Calculated properties

ωB97M-V/SMD//B3LYP-D4 predicts that the second transition state in the aqueous cleavage of the Si-N bond of Si(NHSiH3)2(OH)-NHSiH3 (a cluster model of silicon nitride) by F⁻ (3 further explicit waters, etchant at 1 mol/L, associative path; at this point: H transfer) has a Wiberg bond index of the Si–N bond to the leaving group of 0.50, an intrinsic atomic orbital partial charge on the central silicon atom of 1.77 e and an IAO charge on the leaving N of -1.03 e.
ωB97M-V/SMD//B3LYP-D4 gives water-solvated SiH(OH)2-NHSiH3 (unreacted, with the bond to be attacked shown as a dash) a Wiberg bond index of the Si–N bond to the leaving group of 0.79, an intrinsic atomic orbital partial charge on the central silicon atom of 1.65 e, an IAO charge on the leaving N of -1.21 e, a HOMO level of -9.888 eV and a lowest unoccupied molecular orbital (LUMO) energy (state may be diffuse) of 0.871 eV.
ωB97M-V/SMD//B3LYP-D4 gives the fourth intermediate in the aqueous cleavage of the Si-N bond of Si(NH2)F2-N(SiH3)2 (a cluster model of silicon nitride) by HF2⁻ (3 further explicit waters, etchant at 1 mol/L, associative path; at this point: adduct) a Wiberg bond index of the Si–N bond to the leaving group of 0.60, an intrinsic atomic orbital partial charge on the central silicon atom of 1.88 e, an IAO charge on the leaving N of -1.33 e and a Wiberg bond index of the newly formed Si–O bond of 0.53.
ωB97M-V/SMD//B3LYP-D4 gives the sixth transition state in the aqueous cleavage of the Si-N bond of Si(NH2)3-N(CH3)SiH3 (a cluster model of SiCN) by water (helped by H3PO4) (3 further explicit waters, etchant at 1 mol/L, associative path; at this point: Si-O breaks) a Wiberg bond index of the Si–N bond to the leaving group of 0.78, an intrinsic atomic orbital partial charge on the central silicon atom of 1.75 e and an IAO charge on the leaving N of -1.02 e.
ωB97M-V/SMD//B3LYP-D4 gives the fifth transition state in the aqueous cleavage of the Si-N bond of Si(NH2)3-NHSi(OH)3 (a cluster model of silicon nitride) by water (helped by H3PO4) (3 further explicit waters, etchant at 1 mol/L, associative path; at this point: 2 H transfers) a Wiberg bond index of the Si–N bond to the leaving group of 0.68, an intrinsic atomic orbital partial charge on the central silicon atom of 1.72 e and an IAO charge on the leaving N of -1.21 e.
ωB97M-V/SMD//B3LYP-D4 predicts that the second transition state for cleavage of the Si-N bond in the silicon nitride cluster model SiF3-NHSiH3 by aqueous NH2O⁻ (3 further explicit waters, etchant at 1 mol/L, associative path; at this point: Si-O forms and Si-N breaks) has a Wiberg bond index of the Si–N bond to the leaving group of 0.72, an intrinsic atomic orbital partial charge on the central silicon atom of 1.94 e, an IAO charge on the leaving N of -1.21 e and a Wiberg index of the developing Si···O bond of 0.21.
ωB97M-V/SMD//B3LYP-D4 predicts that the third intermediate in the aqueous cleavage of the Si-N bond of Si(NHSiH3)2F-NHSiH3 (a cluster model of silicon nitride) by H2F3⁻ (3 further explicit waters, etchant at 1 mol/L, associative path; at this point: adduct) has a Wiberg bond index of the Si–N bond to the leaving group of 0.52, an intrinsic atomic orbital partial charge on the central silicon atom of 1.83 e and an IAO charge on the leaving N of -0.96 e.
ωB97M-V/SMD//B3LYP-D4 gives the second transition state in the aqueous cleavage of the Si-N bond of Si(NH2)2-NH in the ring Si(NH2)2NH(SiH2NH)2 (a cluster model of silicon nitride) by H3PO4 (3 further explicit waters, etchant at 1 mol/L, associative path; at this point: H transfer) a Wiberg bond index of the Si–N bond to the leaving group of 0.63, an intrinsic atomic orbital partial charge on the central silicon atom of 1.71 e and an IAO charge on the leaving N of -1.10 e.
ωB97M-V/SMD//B3LYP-D4 predicts that the first intermediate in the aqueous cleavage of the Si-N bond of SiF3-NHSiH3 (a cluster model of silicon nitride) by HF2⁻ with NH4⁺ (3 further explicit waters, etchant at 1 mol/L, its parts already together, associative path; at this point: adduct) has a Wiberg bond index of the Si–N bond to the leaving group of 0.75, an intrinsic atomic orbital partial charge on the central silicon atom of 2.00 e and an IAO charge on the leaving N of -1.19 e.
ωB97M-V/SMD//B3LYP-D4 gives the third intermediate in the aqueous cleavage of the Si-N bond of SiF3-N(SiH3)2 (a cluster model of silicon nitride) by acid hydrolysis with H3O⁺ (3 further explicit waters, etchant at 1 mol/L, associative path; at this point: adduct) a Wiberg bond index of the Si–N bond to the leaving group of 0.45, an intrinsic atomic orbital partial charge on the central silicon atom of 2.01 e, an IAO charge on the leaving N of -1.10 e and a Wiberg bond index of the newly formed Si–O bond of 0.70.
ωB97M-V/SMD//B3LYP-D4 predicts that the intermediate in the aqueous cleavage of the Si-N bond of Si(NHSiH3)3-NH2 (a cluster model of silicon nitride) by water (helped by F⁻) (3 further explicit waters, etchant at 1 mol/L, associative path; at this point: adduct) has a Wiberg bond index of the Si–N bond to the leaving group of 0.34, an intrinsic atomic orbital partial charge on the central silicon atom of 1.71 e, an IAO charge on the leaving N of -0.77 e and a Wiberg bond index of the newly formed Si–O bond of 0.68.
ωB97M-V/SMD//B3LYP-D4 predicts that the silicon nitride cluster model Si(NH2)(OH)2-NHSiH3 at the first transition state of its H3PO4-facilitated Si–N hydrolysis in water (3 further explicit waters, etchant at 1 mol/L, associative path; at this point: Si-O forms) has a Wiberg bond index of the Si–N bond to the leaving group of 0.81, an intrinsic atomic orbital partial charge on the central silicon atom of 1.87 e, an IAO charge on the leaving N of -1.20 e and a Wiberg index of the developing Si···O bond of 0.08.
ωB97M-V/SMD//B3LYP-D4 predicts that the silicon nitride cluster model Si(NHSiH3)2(OH)-NHSiH3 at the first transition state of its HF-facilitated Si–N hydrolysis in water (3 further explicit waters, etchant at 1 mol/L, associative path; at this point: Si-O forms) has a Wiberg bond index of the Si–N bond to the leaving group of 0.50, an intrinsic atomic orbital partial charge on the central silicon atom of 1.80 e, an IAO charge on the leaving N of -0.94 e and a Wiberg index of the developing Si···O bond of 0.08.
ωB97M-V/SMD//B3LYP-D4 predicts that the third intermediate in the aqueous cleavage of the Si-N bond of Si(NH2)3-NHSiH3 (a cluster model of silicon nitride) by two HF (3 further explicit waters, etchant at 1 mol/L, its parts already together, associative path; at this point: adduct) has a Wiberg bond index of the Si–N bond to the leaving group of 0.65, an intrinsic atomic orbital partial charge on the central silicon atom of 1.80 e and an IAO charge on the leaving N of -1.20 e.
ωB97M-V/SMD//B3LYP-D4 gives the first intermediate in the aqueous cleavage of the Si-N bond of SiF3-N(SiH3)2 (a cluster model of silicon nitride) by acid hydrolysis with H3O⁺ (3 further explicit waters, etchant at 1 mol/L, associative path; at this point: adduct) a Wiberg bond index of the Si–N bond to the leaving group of 0.77, an intrinsic atomic orbital partial charge on the central silicon atom of 1.99 e, an IAO charge on the leaving N of -1.34 e and a Wiberg bond index of the newly formed Si–O bond of 0.37.
ωB97M-V/SMD//B3LYP-D4 gives INT2 for Si–N cleavage by H3PO4 in the SiCN cluster model Si(NH2)3-NHSi(CH3)3 in aqueous solution (3 further explicit waters, etchant at 1 mol/L, associative path; at this point: adduct) a Wiberg bond index of the Si–N bond to the leaving group of 0.53, an intrinsic atomic orbital partial charge on the central silicon atom of 1.72 e, an IAO charge on the leaving N of -0.93 e and a Wiberg bond index of the newly formed Si–O bond of 0.58.